DFT results

Compound  Space group  Theory  Result  observed
tetragonal Rh3CoSr2Si4  P-4m2  r²SCAN  volumetric mass density 6.16 g/cm³; signed distance to the hull of all other phases (positive above) 15 meV atom⁻¹; cohesive energy 5.17 eV per atom; Fermi-level density of states 0.29 per eV per atom  -
tetragonal Pt2Ru2Ta3Mg  P4/nmm  PBE  volumetric mass density 14.80 g/cm³; signed distance to the hull of all other phases (positive above) 133 meV atom⁻¹; cohesive energy 6.71 eV per atom; Fermi-level density of states 0.87 per eV per atom  -
orthorhombic UYB8  Cmmm  PBE  volumetric mass density 6.87 g/cm³; signed distance to the hull of all other phases (positive above) 22 meV atom⁻¹; cohesive energy 6.58 eV per atom; Fermi-level density of states 0.53 per eV per atom  -
triclinic Pb2GeSiO6  P-1  r²SCAN  volumetric mass density 7.01 g/cm³; cohesive energy 5.04 eV per atom  -
C14 Laves phase Pb2K  -  PBE  volumetric mass density 6.84 g/cm³; signed distance to the hull of all other phases (positive above) -11 meV atom⁻¹; cohesive energy 2.44 eV per atom; Fermi-level density of states 0.42 per eV per atom  -
tetragonal Pt2RuHf  P4/mmm  r²SCAN  volumetric mass density 17.80 g/cm³; cohesive energy 6.88 eV per atom; Fermi-level density of states 0.59 per eV per atom  -
MgCu4As2  R-3m  r²SCAN  volumetric mass density 6.88 g/cm³; signed distance to the hull of all other phases (positive above) 67 meV atom⁻¹; cohesive energy 3.42 eV per atom; Fermi-level density of states 0.21 per eV per atom  -
hexagonal Zn2BeNi2Sc  P6/mmm  r²SCAN  volumetric mass density 6.41 g/cm³; signed distance to the hull of all other phases (positive above) 59 meV atom⁻¹; cohesive energy 3.71 eV per atom; Fermi-level density of states 0.71 per eV per atom  -
orthorhombic CoTa2B2  Immm  PBE  volumetric mass density 13.26 g/cm³; signed distance to the hull of all other phases (positive above) 9 meV atom⁻¹; cohesive energy 7.45 eV per atom; Fermi-level density of states 0.54 per eV per atom  -
orthorhombic AlCuTi  Imma  r²SCAN  volumetric mass density 5.29 g/cm³; signed distance to the hull of all other phases (positive above) -19 meV atom⁻¹; cohesive energy 4.45 eV per atom; Fermi-level density of states 0.46 per eV per atom  -
monoclinic AuNaCl2  C2/m  r2SCAN+rVV10  volumetric mass density 4.83 g/cm³; cohesive energy 3.07 eV per atom  -
MnZrF6  Imma  r²SCAN  volumetric mass density 2.48 g/cm³; signed distance to the hull of all other phases (positive above) 81 meV atom⁻¹; cohesive energy 5.31 eV per atom  MnZrF6 (phase not stated): density = 3.2 g/cm³ (directly measured density)